Computed values

Crystal, Symmetry, System, Method, Remark, Result
ScGaF₆, R-3, -, PBE, -, "Voigt–Reuss–Hill shear modulus 26.45 GPa; Hill Young's modulus EH 54.83 GPa; enthalpy of mixing ΔH_mix from the R-3c end members GaF₃ and ScF₃ -5.868 meV/atom; ν (Hill average) 0.036; longitudinal wave speed cL in a polycrystal 4.119 km/s; speed of sound (shear waves, polycrystal) 2.857 km/s"
Hf₃SnSe₈, P-3m1, -, PBE+D3(BJ), -, average volume per atom 24.8 Å³ per atom
ordered In₀.₅Ga₀.₅Se, R3m, -, PBE+D3(BJ), -, lowest zone-center optical phonon frequency (negative if imaginary) 45.11 1/cm
InTe, P6₃/mmc, "ultrathin sheet, 1 layer", r2SCAN+D3(BJ), -, enthalpy of formation -0.39 eV per atom
ordered Sc₀.₆In₀.₂Al₀.₂N, R3m, "Al(Sc)⁰ center (site 3 of 3), 30-atom cell, from the pure elements", PW91, doubtful: it includes the strain energy of another functional's geometry, E_f 2.15 eV
TaMo, Cmmm, "(100) face, 6.4 Å film", PET-OMat-S (machine-learned potential), -, surface energy γ 3.06 J/m²
ordered InP₀.₇₅As₀.₂₅, R3m, "Sb(As) center, 1 in 4", revPBE+D3(BJ), -, computed HOMO-LUMO energy gap ΔEHL 0.000 eV
TaWS₄, -, "W(Ta)⁰ center in a sheet, 36-atom cell", LDA, -, thickness excluding van der Waals radii 3.100 Å; average outward breathing displacement of the defect's nearest neighbours -0.035 Å; largest atomic shift in the host crystal 0.045 Å
ZnF₂, -, "thin film exposing the (001) face, about 8 Å thick", PBEsol, -, valence band maximum below the vacuum level 7.49 eV
tetragonal perovskite PbTiO₃, -, "V(Ti)⁰ center, 30-atom cell, from the pure elements", MS2, doubtful: it includes the strain energy of another functional's geometry, E_f 13.42 eV
YIn3N4, Pm-3m, -, rev-vdW-DF2, "doubtful: the pseudopotential, basis or grid may have caused an error", highest Γ-point phonon frequency of the simulation cell 515.0 1/cm
In₃Al₃PAs₅, Pmm2, "V(As)⁰ center (site 3 of 5), 24-atom cell", PBE, -, computed width of the largest electronic gap close to EF 0.424 eV; computed HOMO-LUMO energy gap ΔEHL 0.000 eV